First-principles data

Task: estimate the PBEsol on rescaled r2SCAN geometries result for a substrate-free layer, 2.94 nm thick, parallel to the (110) plane of molybdenum disilicide (I4/mmm) (13 atomic planes, ordered array of 5.6 N adatoms per nm² on the upper surface, at 300 K, current flow in the [1-1-1] direction) (remark: not checked against measurements).
Answer: ballistic conductance per width 7.37 G₀/nm, ballistic conductance per cross-sectional area 0.194 ×10¹⁵ S/m², ratio to the bulk's ballistic conductance per area 1.25, ratio to the bulk's conductivity (at the same constant relaxation time) 0.857 and ratio to the clean film's ballistic conductance (along the same crystal direction) 0.815

Task: estimate the rev-vdW-DF2 result for the band of the torsion of OH bonded to Hf (one mode per cell) at the reacting site after the step Hf-O-H* + Ti(OMe)4 → Hf-O-Ti(OMe)3* + MeOH (earlier: HfCl4 binds at O-H and loses Cl as HCl, then H2O replaces the grafted group's Cl with OH, releasing HCl (three times)) on Q³ α-cristobalite SiO2(101) surface (4.9 SiOH nm⁻²) (cell covering 1.6 square nanometres) (remark: such values missed their lab check in r2SCAN+rVV10; the product may have lower forms; less sure, as it couples to atoms that were held).
Answer: harmonic wavenumber 352 cm-1

Task: estimate the r2SCAN with a full core hole result for an O atom (neighbours Ga at 1.87 Å (which has 5 O), Zn at 1.97 Å (4 O), In at 2.18 Å (6 O), In at 2.49 Å (6 O)) in amorphous mixed oxide of indium, gallium and zinc in the atomic proportions 2:1:3 (pristine structure from quench run 6, 1 eV line broadening, absolute energy scale set by the measured peak of ZnO) (remark: such values missed their lab check; a learned potential made the glass).
Answer: onset of the O K-edge absorption (where the cross-section reaches 0.25 Mb) 531.65 eV, centroid of the O K-edge absorption (over 528 to 548 eV) 539.11 eV, peak energy of the O K-edge absorption (1st of 5 peaks) 534.7 eV, peak energy of the O K-edge absorption (2nd of 5 peaks) 537.3 eV, peak energy of the O K-edge absorption (3rd of 5 peaks) 540.5 eV and peak energy of the O K-edge absorption (4th of 5 peaks) 543.8 eV

Q: What does TASK give for interstitial carbon close to the interface of SiO2 with the (11-20) face of 4H-SiC (interface 1, 4.7 Å inside the a-SiO2, the +2 charge state binding to 2 O and 1 Si, the -2 state to 1 O and 2 Si) (remark: one site in one model; includes a wider rearrangement of the stack; the defect moves or rebonds away from this site; not converged with the cell's size; its depth differs with its charge; the same calculation in HSE06 missed its lab check)?
A: The effective correlation energy U (charge 0) is 2.69 eV.

Q: What does RPBE on r2SCAN+rVV10 geometries give for a shorted capacitor of polar (Pca21) HfO2 (001) between Mo(110) electrodes (8 cation planes thick, bcc Mo strained to fit the film, abrupt single-domain model, polarization counted from cubic fluorite, with 1 O removed for each outermost cation at its top interface, at the top electrode) (remark: the same calculation in r2SCAN+rVV10 missed its lab check; includes any change in the interface's bonding)?
A: The change in the electron barrier on polarization switching (pointing away from the electrode minus toward it) is 0.93 eV.

Task: estimate the HSE06 hybrid DFT result for complex of one oxygen vacancy and 2 fluorine atoms near the m-HfO2(001)/a-SiO2 interface (2.0 Å deep in a-SiO2, measured from interface 1) (remark: one site in one model; not checked against measurements).
Answer: binding energy (positive if bound) relative to 2 separate atoms of interstitial F 4.7 Å into the amorphous SiO2 (Fermi level at the VBM of monoclinic HfO2) 4.86 eV and binding energy (positive if bound) relative to 2 separate atoms of interstitial F 4.7 Å into the amorphous SiO2 (Fermi level at mid-gap of monoclinic HfO2) 4.86 eV

Q: What does r2SCAN meta-GGA give for an O atom (bonded to 3 Ga and 1 Zn; 2.40 Å from the defect) at an O vacancy with one H 3.0 Å away (charge -1; as H on metal; the missing O was bonded to 2 Ga and 2 Zn; the metals nearest to the vacant site are Ga at 1.1 Å, Ga at 1.7 Å, Zn at 2.5 Å, Ga at 3.2 Å and Zn at 3.4 Å) in amorphous Ga-Zn-O with Ga:Zn = 2:1 (remark: such values missed their lab check; a learned potential made the glass; metals trap two of the electrons; includes a lasting rearrangement of the glass)?
A: The quadrupole coupling C_Q of ¹⁷O is 2.52 MHz and the field-gradient asymmetry η is 0.58.

Q: What does r2SCAN+rVV10 give for Ir(111)-O(2×2) at θ_O = 1/4 ML in fcc sites, after 11.8 nm⁻² of F adsorb (simulation cell with a 1.02 nm² cross-section parallel to the surface) (remark: a rebuilt layer, which a real surface needn't reach; from a provisional projection; r2SCAN+rVV10's magnetism here may be an artefact)?
A: The mean ICOHP of the intact back bonds to O before the modification (lifted surface Ir bonded to 3 F of the added atoms) is -3.41 eV and the mean ICOHP of the intact back bonds to O after the modification (lifted surface Ir bonded to 3 F of the added atoms) is -4.40 eV.

Task: estimate the r2SCAN+rVV10 result for the ligand transfer F* + Ga(CH3)3 → CH3* + GaF(CH3)2, which hands CH3 to a top Mg atom (originally bonded to 5 F) on MgF2 (110) (simulation cell with a 1.58 nm² cross-section parallel to the surface).
Answer: zero-point correction to the adsorption energy before reaction 0.03 eV

Task: estimate the DFT (PBEsol) result for Mg-Si codoped zincblende Al0.75Sc0.25N with 8.33% and 8.33% of the cations replaced, respectively (fully relaxed Al28Sc12Si4Mg4N48 supercell, one special quasi-random structure) (remark: the same calculation in HSE06 missed its lab check).
Answer: calculated band gap (counting any defect levels) 2.34 eV

Task: estimate the r2SCAN ΔSCF on r2SCAN+rVV10 geometries result for a C atom (in C4H10AlO; bonded to H, O and 2 C) of the adsorbed product of the step Si-H* + AlMe2(OiPr) → Si-AlMe(OiPr)* + CH4 on H/Si0.5Ge0.5(100)-(2×1) with two H per dimer, one on each atom (adsorbed at a surface density of 0.82 × 10¹⁴ per cm²) (remark: its lab check passed, but had no case like this; one random arrangement of the alloy; the product may have lower forms).
Answer: core-level C 1s binding energy (from the vacuum level of the adsorbate-free surface, calibrated to one measured line) 290.85 eV

Task: estimate the rev-vdW-DF2 result for SiH3SiH2SiH2 on Si-terminated TaSi2(10-12) with 7.9 Br atoms per nm² preadsorbed (1.53 nm² of surface per periodic cell) (remark: this method missed its lab check on clean surfaces; the surface itself rearranges; the layer rearranges into a higher form than its reference, and a lower one may exist; an adsorbed state may be short-lived; the layer has a lower arrangement that the search missed; may include a further rebuilding of the surface).
Answer: change in adsorption energy from the clean surface (positive if weaker) 1.62 eV

Q: What does PBE0-D3(BJ)/SMD//B3LYP-D4 give for HO2⁻ oxidation of the Si-Si bond in Si(OH)3-Si(OH)3, a cluster model of silicon, in water (stepwise oxidative pathway, 1 M etchant, 3 added explicit waters) (remark: this method missed its lab check)?
A: The Gibbs energy of the reactant complex relative to the separated reactants (25 °C) is -20.7 kJ/mol, the Gibbs energy of the first transition state relative to the separated reactants (Si-O forms and H transfer, 25 °C) is 7.0 kJ/mol, the Gibbs energy of the intermediate relative to the separated reactants (with the bond whole, 25 °C) is -4.6 kJ/mol, the Gibbs energy of the second transition state relative to the separated reactants (Si-O forms, Si-Si breaks, O-O breaks and 2 H transfers, 25 °C) is 8.1 kJ/mol and the Gibbs energy of the product complex relative to the separated reactants (25 °C) is -603.5 kJ/mol.

Q: What does r2SCAN+rVV10 give for a W dopant on a Sb site (W_Sb) in BiSbTe3 (P2/m) (atomically ordered alloy) (remark: this charge state isn't settled)?
A: The Bader charge of the W atom (defect charge +2) is 0.99 e.

Q: What does PBEsol (partly with r2SCAN force constants) + T-matrix and Boltzmann transport give for Fe on Si's site in 3C-SiC (F-43m) (charge +2, 2 unpaired electrons, no free-carrier scattering) (remark: the same calculation in r2SCAN missed its lab check on dopants that give free carriers; the defect's scattering is probably a little low; leaves out scattering by the defect's spin or reorientation; may not be converged in the phonon mesh; from a small supercell, whose images affect the defect strongly)?
A: The threshold defect concentration (lowering the lattice thermal conductivity at 300 K by 10%) is 6e+18 cm⁻³ and the threshold defect concentration (lowering the lattice thermal conductivity at 300 K by 50%) is 1e+20 cm⁻³.

Task: estimate the HSE06 on r2SCAN geometries result for an O atom (neighbours Ga at 1.84 Å (which has 3 O), Zn at 1.88 Å (4 O), In at 2.04 Å (6 O); 3.01 Å from the defect) at an O vacancy holding one H (charge 0; as H on metal; the missing O was bonded to 2 Ga and 1 Zn; nearest metals Zn at 1.7 Å, Ga at 1.9 Å, Ga at 1.9 Å, Ga at 3.1 Å and Zn at 3.3 Å) in amorphous mixed oxide of indium, gallium and zinc in the atomic proportions 1:2:1 (remark: not checked against measurements; a learned potential made the glass; it may ionize in a larger cell; this form is never the stable one in HSE06).
Answer: isotropic ¹⁷O hyperfine coupling -85.0 MHz, principal ¹⁷O hyperfine value (smallest in size) -76.0 MHz, principal ¹⁷O hyperfine value (middle in size) -77.0 MHz and principal ¹⁷O hyperfine value (largest in size) -102 MHz

Q: What does r2SCAN with half a core hole give for an O atom (neighbours Ga at 1.79 Å (which has 4 O), Ga at 1.84 Å (4 O), In at 2.23 Å (6 O)) in a-InGaZnO4 (cooling rate 3 K/ps) (pristine structure from quench run 5, 1 eV line broadening, absolute energy scale set by the measured peak of ZnO) (remark: not checked against measurements; a learned potential made the glass)?
A: The peak cross-section of the O K-edge absorption (1st of 3 peaks) is 0.81 Mb, the peak cross-section of the O K-edge absorption (2nd of 3 peaks) is 1.05 Mb and the peak cross-section of the O K-edge absorption (3rd of 3 peaks) is 0.44 Mb.

Task: estimate the r2SCAN on HSE06 geometries result for the Y-Ga pair (Y_Al–Ga_Al) in alpha-alumina (charge +1, spin 1/2, about C1 symmetry, nucleus: Al with 6 O at 1.83 to 1.95 Å, 1.93 Å from the atom with the most spin).
Answer: quadrupole coupling eQVzz/h of ²⁷Al 2.78 MHz and net spin on the atom (in its Voronoi cell) -0.004 electrons

Q: What does HSE06 on r2SCAN+rVV10 geometries give for ZnO in the flat-layer P6_3/mmc-type hexagonal structure (planarity imposed), cation sites 12.5% occupied by Al and 6.25% vacant for charge neutrality (fully relaxed Zn39Al6O48 supercell, one special quasi-random structure) (remark: this method missed its lab check)?
A: The calculated band gap (counting any defect levels) is 2.93 eV.

Task: estimate the optB88-vdW//rev-vdW-DF2 result for Co(iPr-dad)2 adsorbed on Co/Si-terminated CoSi(100) precovered with 0.6 iPr-dad per nm² (1.56 nm² cell, iPr-dad: 1,4-diisopropyl-1,4-diazabutadiene) (remark: the same calculation in rev-vdW-DF2 missed its lab check on clean surfaces).
Answer: adsorption energy (negative if bound) -2.25 eV and change in adsorption energy from the clean surface (positive if weaker) 0.03 eV

Q: What does r2SCAN meta-GGA give for Si dangling bond back-bonded to two Si and one O near the HfSiO4/Si(001) interface (0.7 Å into the Si from interface 1, the upper (001) face of Si against HfSiO4, total charge +1, reaction: Si-H + H in a bond of the channel → bare Si + H2) (remark: one path at one site in one model; the reactants have a lower arrangement; only H's modes are counted; the same calculation in HSE06 missed its lab check)?
A: The zero-point correction to the forward barrier (with hydrogen) is -0.092 eV, the zero-point correction to the forward barrier (with deuterium) is -0.065 eV, the zero-point correction to the reverse barrier (with hydrogen) is -0.019 eV, the zero-point correction to the reverse barrier (with deuterium) is -0.013 eV, the zero-point correction to the reaction energy (with hydrogen) is -0.073 eV and the zero-point correction to the reaction energy (with deuterium) is -0.052 eV.

Task: estimate the r2SCAN with a full core hole result for an O atom (of a hydroxyl; neighbours In at 2.15 Å (which has 6 O), In at 2.25 Å (6 O), In at 2.27 Å (6 O); H at 0.992 Å; 0.99 Å from the defect) at interstitial H (charge +1; as a hydroxyl; nearest metals In at 2.6 Å, In at 2.6 Å, In at 2.6 Å, In at 2.7 Å and In at 2.8 Å) in amorphous In2O3 (1 eV broadening, energy scale calibrated to ZnO's measured peak) (remark: such values missed their lab check; a learned potential made the glass).
Answer: onset of the O K-edge absorption (where the cross-section reaches 0.25 Mb) 533.56 eV, centroid of the O K-edge absorption (over 528 to 548 eV) 539.34 eV, peak energy of the O K-edge absorption (1st of 2 peaks) 534.8 eV and peak energy of the O K-edge absorption (2nd of 2 peaks) 538.8 eV

Task: estimate the optB88-vdW on rev-vdW-DF2 geometries result for an ordered monolayer of the phosphonic acid C8H19O3P (R-PO(OH)2 → RPO3H* + ½ H2, R = octyl) on unmodified copper (110) (areal density 3.72 nm⁻², 1-molecule supercell) (remark: not checked against measurements; a thicker slab binds a little more weakly).
Answer: reaction energy per molecule (from the uncoated surface and the gas, negative if favourable) -2.89 eV

Q: What does HSE06 on r2SCAN geometries give for an O atom (bonded to 2 In, 1 Ga and 1 Zn; 3.75 Å from the defect) at interstitial H (charge -1; as a hydroxyl; nearest metals Zn at 2.4 Å, Zn at 2.4 Å, Zn at 2.5 Å, Zn at 2.8 Å and In at 2.9 Å) in amorphous In-Ga-Zn oxide (In:Ga:Zn = 1:1:2) (remark: such values missed their lab check; a learned potential made the glass; it may ionize in a larger cell; metals trap two of the electrons, and in HSE06 such forms are almost never as stable as charge +1; includes a lasting rearrangement of the glass)?
A: The quadrupole coupling C_Q of ¹⁷O is 2.95 MHz.